r2SCAN+rVV10 with HSE06 band edges predicts that Ibam Ba2ZnSb2(110) on P63/mmc SrIn2P2(0001) has a valence offset (film less substrate) of -0.283 eV and a conduction offset (film less substrate) of -0.670 eV.
r2SCAN+rVV10 with HSE06 band edges predicts that Pnma MoO3(100) on P63/mmc WS2(0001) has a valence offset (film less substrate) of -2.36 eV and a conduction offset (film less substrate) of -0.664 eV.
r2SCAN+rVV10 with HSE06 band edges predicts that an orthorhombic SrHfO3(001)/tetragonal InGaAs2(100) [zincblende (110)] heterostructure, coincidence cell 3 has a valence offset (film less substrate) of -3.74 eV and a conduction offset (film less substrate) of 1.45 eV.
r2SCAN+rVV10 with HSE06 band edges predicts that a cubic NaBr(100)/orthorhombic Zn2SnO4(100) [spinel (110)] heterostructure, coincidence cell 3 has a valence offset (film less substrate) of -0.146 eV and a conduction offset (film less substrate) of 2.38 eV.
r2SCAN+rVV10 with HSE06 band edges predicts that a rhombohedral CdCl2(0001)/tetragonal HgCdTe2(100) [zincblende (110)] heterostructure, coincidence cell 3 has a valence offset (film less substrate) of -3.60 eV and a conduction offset (film less substrate) of 0.829 eV.
r2SCAN+rVV10 with HSE06 band edges predicts that P63/mmc YSF(0001) on R-3c Al2O3(0001) has a valence offset (film less substrate) of 1.61 eV and a conduction offset (film less substrate) of -3.06 eV.
r2SCAN+rVV10 with HSE06 band edges gives a rock-salt LiF(100)/L-Mg2NF(001) heterostructure a valence offset (film less substrate) of -4.81 eV and a conduction offset (film less substrate) of 3.37 eV.
r2SCAN+rVV10 with HSE06 band edges gives a spinel Co3O4(100)/cubic PbS(100) heterostructure a valence offset (film less substrate) of -2.03 eV and a conduction offset (film less substrate) of 0.730 eV.
r2SCAN+rVV10 with HSE06 band edges gives a hexagonal CuScO2(10-10)/tetragonal CaO2(001) heterostructure a valence offset (film less substrate) of 1.82 eV and a conduction offset (film less substrate) of 0.365 eV.
r2SCAN+rVV10 with HSE06 band edges gives a cubic CdS(110)/orthorhombic MgB7(010) heterostructure a valence offset (film less substrate) of -1.43 eV and a conduction offset (film less substrate) of -1.47 eV.
r2SCAN+rVV10 with HSE06 band edges predicts that P63/mmc MoS2(0001) on Pnma NdBO3(011) (remark: 4f levels left out) has a valence offset (film less substrate) of 0.242 eV and a conduction offset (film less substrate) of -4.73 eV.
r2SCAN+rVV10 with HSE06 band edges predicts that a cubic GaP(110)/cubic GaN(110) heterostructure has a valence offset (film less substrate) of 1.29 eV and a conduction offset (film less substrate) of 0.502 eV.